DFT results

formula, symmetry, method, remark, result
SnGeOF2, C2/m, r2SCAN+rVV10, -, elastic stiffness constant C44 18.1 GPa; elastic stiffness constant C55 20.2 GPa; elastic stiffness constant C66 10.1 GPa; elastic stiffness constant C15 -6.8 GPa; elastic stiffness constant C25 0.5 GPa; elastic stiffness constant C35 3.5 GPa
La-Sc-Ag compound La₅ScAg₆, No. 71, r2SCAN meta-GGA, -, elastic stiffness constant C44 18.0 GPa; elastic stiffness constant C55 11.8 GPa; elastic stiffness constant C66 20.8 GPa
Ba-Mg-Au compound Ba₈MgAu₂, No. 12, r2SCAN meta-GGA, elastically unstable, elastic stiffness constant C11 21.4 GPa; elastic stiffness constant C12 11.0 GPa; elastic stiffness constant C13 11.0 GPa; elastic stiffness constant C22 27.0 GPa; elastic stiffness constant C23 10.6 GPa; elastic stiffness constant C33 21.7 GPa
C10H24Mn2O14, P-1, r2SCAN+rVV10, -, elastic stiffness constant C24 10.6 GPa; elastic stiffness constant C25 -5.0 GPa; elastic stiffness constant C26 -5.9 GPa; elastic stiffness constant C34 2.6 GPa; elastic stiffness constant C35 -3.3 GPa; elastic stiffness constant C36 -4.6 GPa